{"formula": "Cu4Mg4ScCa", "sg": "P-1", "xc": "PBEsol", "average distance d_avg from Sc to the 6 nearest atoms [Å]": 2.872}
{"formula": "PtRh3La2P4", "sg": "C222", "case": "Ru-for-Rh substitution (Ru_Rh) (4-fold site), 1 in 9", "xc": "PBEsol", "lattice constant a [Å]": 5.920, "unit cell dimension b [Å]": 5.890, "c-axis lattice parameter [Å]": 9.570, "average distance from the dopant site to its 4 nearest neighbors [Å]": 2.453, "relative variation of the volume per atom [%]": -0.108}
{"formula": "AgRhSr4", "sg": "C2/c", "case": "(1 1 0)-oriented surface, 14.3 Å film", "xc": "optB88-vdW", "DOS within ~0.2 eV of EF [states/eV per atom]": 0.590}
{"formula": "SnZnTi2", "sg": "P4/mmm", "case": "neutral vacant Zn site (Va_Zn), 32-atom cell, from the pure elements", "xc": "PET-MAD-S 1.6 (machine-learned potential)", "energy of formation [eV]": 1.73}
{"formula": "T2-Ta5B2Si", "case": "neutral vacant Ta site (Va_Ta) (4-fold site), 32-atom cell", "xc": "HISS", "DOS within ~0.4 eV of EF [states/eV per atom]": 0.210}
{"formula": "CrRbS2O8", "sg": "P-3", "xc": "LDA", "maximum spin magnetic moment on a single atom [Bohr magnetons]": 2.956}
{"formula": "Rh7ScCa2P3", "sg": "I-4m2", "case": "neutral vacant P site (Va_P) (4-fold site), 26-atom cell, from the pure elements", "xc": "r2SCAN", "energy of formation [eV]": 3.24}
{"formula": "Au2AgCsSe2", "sg": "C2/m", "case": "neutral Au-on-Cs antisite defect (Au_Cs), 36-atom cell, from the pure elements", "xc": "BLYP", "remark": "doubtful: it includes the strain energy of another functional's geometry", "energy of formation [eV]": 2.93}
{"formula": "MoZr2Mg", "sg": "P4/mmm", "xc": "r2SCAN", "V/N [Å³ per atom]": 20.6}
{"formula": "Be2SeTe", "sg": "I-42d", "xc": "HSE06", "remark": "doubtful: it includes the strain energy of another functional's geometry", "formation energy [eV per atom]": -0.69}
{"formula": "Zn5AgSc4", "sg": "P4/mmm", "case": "(1 1 0)-oriented surface, 9.3 Å film", "xc": "r2SCAN", "DOS within ~0.2 eV of EF [states/eV per atom]": 0.800}
{"formula": "Sr6Pt2Pd", "sg": "P-31m", "case": "(10-10) surface, 12.7 Å film", "xc": "MACE-MPA-0 (machine-learned potential)", "surface energy [J/m²]": 0.53}
{"formula": "Al8PAs5Sb2", "sg": "Pm", "case": "neutral Al vacancy (site 7 of 8), 64-atom cell", "xc": "r2SCAN", "remark": "doubtful: the moment doesn't fit the electron count, so bands are partly filled on this k-mesh", "total magnetization of the cell [Bohr magnetons]": 2, "maximum spin magnetic moment on a single atom [Bohr magnetons]": 0.344}
{"formula": "GaIn8Mg6", "sg": "R-3", "case": "neutral In interstitial (In_i), 30-atom cell, from the pure elements", "xc": "PET-OMat-S (machine-learned potential)", "energy of formation [eV]": 0.29}
{"formula": "tin", "sg": "P63/mmc", "case": "(0001)-oriented surface, 22.7 Å film, hydrogen-capped", "xc": "WC", "work function [eV]": 4.46}
{"formula": "Cu3Ni", "sg": "Pmmn", "case": "(0 0 1)-oriented surface, 8.6 Å film", "xc": "r²SCAN+rVV10", "surface energy [J/m²]": 2.05}